Task: estimate the LAK + Boltzmann transport with a constant mean free path result for tetragonal LuCuSb2 (P4/nmm, #129) (relaxed using the r2SCAN functional) (remark: the same calculation in r2SCAN missed its lab check; the mean Hall coefficient's sign depends on the scattering that is assumed; so anisotropic that a polycrystal's value can lie far from the mean).
Answer: ordinary weak-field Hall coefficient at 295 K (negative if electron-like) (field along a) -0.146 ×10⁻¹⁰ m³/C, ordinary weak-field Hall coefficient at 295 K (negative if electron-like) (field along c) 1.68 ×10⁻¹⁰ m³/C and ordinary weak-field Hall coefficient at 295 K (negative if electron-like) (averaged over directions) 0.462 ×10⁻¹⁰ m³/C

Task: estimate the r2SCAN with spin–orbit coupling + Boltzmann transport with a constant relaxation time result for orthorhombic Sc9Ni5Ge8 (Immm, #71) (structure optimized with r2SCAN, axes chosen so that c > b > a) (remark: the same calculation in r2SCAN missed its lab check on Hall coefficients for a constant mean free path; a component's sign depends on the scattering that is assumed; may not be converged; so anisotropic that a polycrystal's value can lie far from the mean).
Answer: ordinary weak-field Hall coefficient at 295 K (negative if electron-like) (field along a) 5.42 ×10⁻¹⁰ m³/C, ordinary weak-field Hall coefficient at 295 K (negative if electron-like) (field along b) 0.438 ×10⁻¹⁰ m³/C, ordinary weak-field Hall coefficient at 295 K (negative if electron-like) (field along c) -0.140 ×10⁻¹⁰ m³/C and ordinary weak-field Hall coefficient at 295 K (negative if electron-like) (averaged over directions) 1.91 ×10⁻¹⁰ m³/C

Q: What does HSE06 + Boltzmann transport with a constant relaxation time give for orthorhombic Y2AlGe3 (Pnma, #62) (relaxed using the r2SCAN functional, b the shortest axis and c the longest) (remark: the same calculation in r2SCAN missed its lab check on Hall coefficients for a constant mean free path; a component's sign depends on the scattering that is assumed; so anisotropic that a polycrystal's value can lie far from the mean)?
A: The ordinary weak-field Hall coefficient at 295 K (negative if electron-like) (field along a) is -4.11 ×10⁻¹⁰ m³/C, the ordinary weak-field Hall coefficient at 295 K (negative if electron-like) (field along b) is 0.109 ×10⁻¹⁰ m³/C, the ordinary weak-field Hall coefficient at 295 K (negative if electron-like) (field along c) is 6.48 ×10⁻¹⁰ m³/C and the ordinary weak-field Hall coefficient at 295 K (negative if electron-like) (averaged over directions) is 0.827 ×10⁻¹⁰ m³/C.

Task: estimate the r2SCAN with spin–orbit coupling + Boltzmann transport with a constant mean free path result for orthorhombic LuPdGa (Pnma, #62) (relaxed using the r2SCAN functional, b the shortest axis and c the longest) (remark: the same calculation in r2SCAN missed its lab check; a component's sign depends on the scattering that is assumed; may not be converged; so anisotropic that a polycrystal's value can lie far from the mean).
Answer: ordinary weak-field Hall coefficient at 295 K (negative if electron-like) (field along a) 0.728 ×10⁻¹⁰ m³/C, ordinary weak-field Hall coefficient at 295 K (negative if electron-like) (field along b) 0.242 ×10⁻¹⁰ m³/C, ordinary weak-field Hall coefficient at 295 K (negative if electron-like) (field along c) -0.477 ×10⁻¹⁰ m³/C and ordinary weak-field Hall coefficient at 295 K (negative if electron-like) (averaged over directions) 0.164 ×10⁻¹⁰ m³/C